Formula; System; Functional; Remark; Energy relative to 0.5 rock-salt SrO + 0.5 rock-salt BaO [meV per formula unit]
(110) rs-SrO/rs-BaO SL; 1 and 1 cation planes in turn, stress-free; r²SCAN+rVV10; not checked against measurements; 106.6